orthorhombic PbSn(CN2)2 (space group Pmc2_1)
functional: r2SCAN+rVV10
formation energy: 0.06 eV/atom

orthorhombic Ba3PtN (space group Cmcm)
functional: DFT (PBEsol)
magnetic moment: 0.06 μB/atom

tetragonal CeTh2O4Se2 (space group I4mm)
functional: r2SCAN meta-GGA
volume: 17.3 Å³/atom

ilmenite cadmium metastannate (space group R-3)
functional: HSE06 hybrid DFT
calculated least direct gap: 2.87 eV
measured: band gap = 3.07 eV (ilmenite)